Computed values

1. MgCuSi2P4 [I-4]: r2SCAN plasma frequency ωp 2.32 eV, root-mean-square Fermi velocity 2.52 ×10⁵ m/s, ρ0λ product 25.1 ×10⁻¹⁶ Ω m², spin polarization of the current -7 %
2. Ta2Ir2SnSi [Pm], 119Sn Mössbauer spectrum: r2SCAN average Mössbauer isomer shift (IS) referenced to CaSnO3 or SnO2 1.32 mm/s
3. TaMo4Si3 [I4/mcm]: r2SCAN density of states at the Fermi level with spin-orbit coupling 0.59 per eV per atom
4. LiMg2InTe4 [I-42m]: r2SCAN + spin-orbit coupling spin-orbit splitting energy Δ0 of the valence band 0.82 eV, VB spin splitting 0.00 meV, conduction-band spin splitting Δc 0.00 meV, spin-splitting parameter α of the conduction band 0.13 eV Å
5. RbZnIBr2 [P2_1/m]: r2SCAN+rVV10 effective mass of electrons 0.40 mₑ
6. CuMg2(PO4)2 [P-1]: r2SCAN modulus of elasticity in shear 50.1 GPa, Young's modulus 127 GPa, Poisson's ratio ν 0.27, D_calc 3.50 g/cm³, bulk modulus 86.9 GPa, universal anisotropy index A^U 1.0
7. KCe2PaO6(O2) [P2/m]: r2SCAN mean atomic volume 14.4 Å^3/atom
8. Cs2RbVCl6 [Fm-3m]: HSE06 calculated electronic band gap 3.06 eV
9. Mg2FeO3 [Cm]: r2SCAN+U calculated electronic band gap 2.99 eV
10. BaRuIn3 [Pm-3m]: r2SCAN (remark: metallic, and in good metals electrons carry most of the heat) ratio of bulk to shear moduli (K/G) 2.00, P-wave velocity VP 3.98 km s⁻¹, sound velocity vT (shear mode) 2.18 km s⁻¹, average speed of sound 2.43 km s⁻¹, Debye temp. 239 K, minimal lattice thermal conductivity (k_min) 0.50 W m-1 K-1
11. WMo2Cr [P4mm]: r2SCAN W 5d orbital occupancy per atom 4.8, normalized first moment of the occupied W 5d projected density of states about EF -3.07 eV, Mo 4d orbital occupancy per atom 5.2, normalized first moment of the occupied Mo 4d projected density of states about EF -2.97 eV, Cr 3d orbital occupancy per atom 5.1, normalized first moment of the occupied Cr 3d projected density of states about EF -2.27 eV
12. Y2GaSb [Cmcm]: r2SCAN+rVV10 DOS(EF) 0.30 per eV per atom
13. ZrRu6Al5 [Immm]: r2SCAN partial DOS of Zr 4d states at EF per eV and Zr atom 0.20, partial DOS of Ru 4d states at EF per eV and Ru atom 1.31, partial DOS of Al 3p states at EF per eV and Al atom 0.18
14. RbCdBr3 [Pnma]: r2SCAN+rVV10 ∂Eg/∂p 42.1 meV/GPa, calculated hydrostatic deformation potential of the gap (dE_g/dlnV) -0.94 eV, calculated derivative of the smallest direct gap with respect to ln V -1.49 eV, bulk modulus 22.2 GPa
15. La9Rh4Ir2 [P-3c1]: r2SCAN Ir 5d orbital occupancy per atom 8.0, normalized first moment of the occupied Ir 5d projected density of states about EF -2.71 eV
16. CeSnBr6 [C2/m]: r2SCAN + spin-orbit coupling VB spin splitting 0.00 meV, coefficient α of the SOC-induced valence-band spin splitting 0.00 eV Å, conduction-band spin splitting Δc 0.00 meV, spin-splitting parameter α of the conduction band 0.00 eV Å
17. Sc3AgC [Imma]: r2SCAN Im ε_inter at ħω = 3 eV 12, Im ε_inter at ħω = 5 eV 7.7
18. Nb2RuAl3 [P63/mmc]: r2SCAN mean atomic volume 15.4 Å^3/atom
19. Cu3Si [C2/m]: r2SCAN dNN(Cu–Si) 2.48 angstrom, nearest-neighbour Cu–Cu distance 2.51 angstrom
20. AgScP2O7 [P2_1/c]: r2SCAN + spin-orbit coupling VB spin splitting 0.00 meV, coefficient α of the SOC-induced valence-band spin splitting 0.00 eV Å, conduction-band spin splitting Δc 0.00 meV, spin-splitting parameter α of the conduction band 0.00 eV Å
21. MgCrF6 [P312]: HSE06 calculated minimum direct band gap 3.21 eV
22. NH4YbP2O7 [P2_1/c]: HSE06 calculated electronic band gap 4.95 eV
23. TiTaCo [Fmmm]: r2SCAN mean atomic spin moment of titanium including its induced spin density 0.20 μ_B
24. Ca3Ru [Cmcm]: r2SCAN+rVV10 bulk resistivity times mean free path along the axis where the product is largest 33.1 ×10⁻¹⁶ Ω m²